At the r²SCAN+rVV10 level, the band of the Si-C stretch of CH3 bonded to Si (mixed with the motion of the slab's own bonds; one mode per cell) at the reacting site after the step O-H* + SiMe3Cl → O-SiMe3* + HCl on amorphous SiO2 with 4.1 OH per nm² (1.5 nm² cell) (remark: such values missed their lab check in r2SCAN+rVV10; one small patch, and a learned potential made the glass; the product may have lower forms; less sure, as it couples to atoms that were held) shows a harmonic wavenumber of 703 cm-1.
According to PBEsol at r²SCAN's lattice, an oxygen interstitial defect complexed with a fluorine interstitial defect in Si (charge +1, C1 but nearly Cs symmetry, local vibrational mode: the 2nd highest of 3) has a harmonic wavenumber (64-site cell, one k-point) of 701 cm-1.
According to PBEsol at r²SCAN's lattice, the oxygen self-interstitial complexed with a hydrogen interstitial defect in o-HfO2 (space group Pca2_1, orthorhombic) (charge +1, at a 3-fold site of O, C1 symmetry, local vibrational mode: the 2nd highest of 4, mainly a stretch of O-O) (remark: its lab check passed, but had no case like this; the structure may be metastable in r2SCAN) has a harmonic wavenumber of 955 cm-1.